DFT results

vdW-DF-cx predicts that rhombohedral ScBiFe2O6 (R3) (remark: not the ground state) has a maximum site-projected spin moment of 4.005 μ_B.
MACE-MPA-0+D3(BJ) (machine-learned potential) gives tetragonal HfGeSi2O8 (I-4m2) an E_form of -2.73 eV/atom.
PBEsol gives the (001) surface of Ge (P43212) (3.6 Å film, hydrogen-capped) a theoretical band-gap energy of 2.67 eV.
r2SCAN+D3(BJ) gives the (11-20) surface of Al4P2AsSb (R3m) (8.1 Å film) (remark: doubtful: it includes the strain energy of another functional's geometry) a surface energy γ of 0.88 J/m².
vdW-DF-C09 gives a Pd substitutional on Cu (5-fold site) in orthorhombic SrCu2Sb2 (Cmme) (1 out of 12) (remark: doubtful: it includes the strain energy of another functional's geometry) a substitution energy E_sub of -0.83 eV.
LDA gives the (111) surface of vacancy-ordered double perovskite Cs2SnCl6 (Fm-3m) (12.4 Å film) an electron affinity of 4.43 eV.
PET-MAD-S 1.6 (machine-learned potential) gives the tetragonal TiRu2 (001) surface (I41/amd) (slab thickness = 11.7 Å) a surface energy γ of 2.52 J/m².
PBE+D3(BJ) gives a neutral Se vacancy (site 2 of 3) in monoclinic Pt4S3Se3Te2 (Pm) (supercell size: 24 atoms) an avg. 1NN radial relaxation around the defect (+ outward, − inward) of -0.016 Å and a maximum change in position of a host atom of 0.089 Å.
PBEsol gives orthorhombic LiC6 (Cmmm) a DOS within ~0.4 eV of E_F of 0.159 states/eV per atom.
PBE gives AlIn3P2As2 (Pm) a mixing energy relative to In2PAs and Al2PAs in the Pmn21 structure of 8.036 meV per atom.
r2SCAN+rVV10 predicts that SbAlSe3 (P3m1) (remark: doubtful: it includes the strain energy of another functional's geometry) has an E_form of -0.56 eV/atom.
When In2O3 (Ia-3) is measured, the electron affinity is 4.5 eV. r2SCAN predicts that the corundum-type indium(III) oxide (0001) surface (R-3c) (slab thickness = 7.3 Å) has an electron affinity of 4.62 eV.
PET-OMat-S (machine-learned potential) predicts that γ-MoC (P-6m2) has a cell volume per atom of 10.4 A^3/atom.
r2SCAN gives KNaH2Se2 (Pm) a cell volume per atom of 22.9 A^3/atom.
r2SCAN+rVV10 predicts that a 2D sheet of rhombohedral ScSbSe2Te (R3m) (N = 2 layers) (remark: doubtful) has an electron affinity of 5.80 eV.
revPBE+D3 predicts that monoclinic ordered Mg0.5Cd0.5I2 (P21/m) (remark: doubtful) has a direction-averaged hole mass m_h (harmonic mean) of 1.466 m_0.